Simulation summary

| Crystal | Symmetry | Case | Functional | Remark | Lowest eigenvalue of the elastic dipole tensor in charge state 0 (positive for lattice expansion) [eV] | Middle principal value of the elastic dipole tensor Pij at q = 0 (positive = expands the crystal) [eV] | Highest principal component of the elastic dipole tensor, P_max (charge state 0, positive for expansion of the host) [eV] |
|---|---|---|---|---|---|---|---|
| monoclinic HfO2 | P2_1/c | Hf-site Tc, in its lowest form at each charge | DD-r²SCAN | the supercell may bias an open shell's anisotropy; not checked against measurements | -8.8 | -1.2 | 2.9 |